Calculated properties

We ran r2SCAN with half a core hole on the mean spectrum of 8 random O atoms in a-InGaZnO4 at a low density of 5.53 g/cm³ (quenched sample no. 6, free of defects, convolved with a 1 eV broadening function, energies calibrated on the observed peak of ZnO) (remark: not checked against measurements; a learned potential made the glass) and found that its O K-edge peak absorption cross section (single peak) is 1.02 Mb.